Computed values

rock-salt indium monoselenide in No. 225
functional: PBEsol+D3
density of states within about 0.2 eV of the Fermi level: 0.495 states/eV per atom
mean Fermi velocity: 8.471 10⁵ m/s

HfW2VC4 in P4/mmm
functional: TM
density of states within about 0.2 eV of the Fermi level: 0.444 states/eV per atom

tetragonal Ir1 Nb1 in No. 123, +1.6% equibiaxial strain in (110)
functional: r2SCAN meta-GGA
density of states within about 0.2 eV of the Fermi level: 0.798 states/eV per atom
mean Fermi velocity: 6.351 10⁵ m/s
energy relative to the unstrained cell: 7.350 meV/atom
mean in-plane stress, positive in tension: 4.262 GPa

orthorhombic Hf2 N1 Ta1 in No. 65
functional: DFT (PBEsol)
density of states within about 0.2 eV of the Fermi level: 0.424 states/eV per atom
Drude plasma energy (mean over directions): 3.991 eV
resistivity times mean free path, ρλ (mean over directions): 16.21 10⁻¹⁶ Ω m²

FePtP in P4/nmm
functional: HSE06 hybrid DFT
density of states within about 0.2 eV of the Fermi level: 0.414 states/eV per atom
shear modulus (Hill average): 70.22 GPa
Young's modulus (Hill average): 190.2 GPa
elastic constant C11: 296.8 GPa
elastic constant C12: 184.1 GPa
elastic constant C13: 146.6 GPa

rhombohedral Ag2 Au1 Sr1 in No. 160
functional: HSE06 hybrid DFT
density of states within about 0.2 eV of the Fermi level: 0.293 states/eV per atom
mean Fermi velocity: 8.990 10⁵ m/s

rhombohedral Pd1 S2 Ta1 in No. 166, cell parameters taken from VPdS2
functional: DFT (PBEsol)
density of states within about 0.2 eV of the Fermi level: 0.264 states/eV per atom
mean Fermi velocity: 5.957 10⁵ m/s
Drude plasma energy (mean over directions): 4.199 eV
Drude plasma energy (in the basal plane): 4.788 eV
Drude plasma energy (along c): 2.657 eV
resistivity times mean free path, ρλ (mean over directions): 18.81 10⁻¹⁶ Ω m²

MnCo5As in P4/mmm
functional: r2SCAN meta-GGA
remark: doubtful: it relaxed to a cell whose proportions differ from the given one's by over 8%
density of states within about 0.2 eV of the Fermi level: 0.678 states/eV per atom
spin polarisation near the Fermi level: -49.09 %
elastic constant C11: 130.4 GPa
elastic constant C12: 136.1 GPa
elastic constant C13: 122.8 GPa
elastic constant C33: 173.5 GPa